Computed values

According to r²SCAN, ZnBeO2 (Pna21) (temperature: 300) has a lattice contribution to the thermal conductivity at 300 K, maximized over direction (Boltzmann equation, r2SCAN functional) of 24.23 W/(m·K), a Tr(κL)/3 of the isotopically pure material at 300 K (BTE, r2SCAN functional) of 24.14 W/(m·K), a four-phonon contribution to the total scattering rate of heat-carrying phonons at 300 K (BTE, r2SCAN) of 4.0 %, a κ-weighted median phonon MFP (r2SCAN, BTE, 300 K) of 193.9 nm, an a-axis lattice thermal conductivity at 300 K (r2SCAN, phonon BTE) of 20.71 W/(m·K) and a BTE-calculated b-direction phonon thermal conductivity κph at 300 K in r2SCAN of 24.00 W/(m·K).